DFT results

Calculations on Ca2In (P-62m) (on the lattice of Sr2In) with HSE12 yield a computed VBM–CBM gap of 0.00 eV.
With rev-vdW-DF2, we obtain for SiCl₃ (R3̄, No. 148) (remark: doubtful) a harmonic average of the effective mass of holes over crystal directions of 2.466 m_0.
Calculations on Ru₆Ga₅P (ruthenium gallium phosphide) (Immm, No. 71) with PET-OMat-S (machine-learned potential) yield a softest optical mode frequency at q = 0 (negative if unstable) of 48.04 cm-1.
With PBEsol+DMFT, we obtain for the Ir-Mn compound IrMn (P4/mmm, No. 123) a highest long-lived on-site d-electron moment in the paramagnetic (PM) phase of 1.731 μ_B, a largest instantaneous d-shell magnetic moment of 2.611 μ_B and a quasi-particle mass in units of the bare band mass of 3.334.